r2SCAN shifted to the HSE06 gap gives orthorhombic Sn2IF3 (Cmcm) a refractive index at 589 nm (along a) of 2.34, a refractive index at 589 nm (along b) of 2.15 and a refractive index at 589 nm (along c) of 2.32.
DFT-r2SCAN predicts that SmPO4 (P6422) has a mean Bader basin volume (Sm) of 15.5 Å³, a mean Bader basin volume (P) of 2.8 Å³ and a mean Bader basin volume (O) of 15.9 Å³.